At the rev-vdW-DF2//r²SCAN+rVV10 level, the removal of one surface atom as InCl3(g) on clean In0.5Ga0.5As(110) surface after uptake of 4.1 Cl atoms/nm² (periodic surface cell, 1.46 nm² in area) (remark: not checked against measurements; a rebuilt layer, which a real surface needn't reach; an upper bound; the alloy is an ordered stand-in) shows a removal energy (at the easiest site found, with any ligands taken from the surface) of 2.55 eV.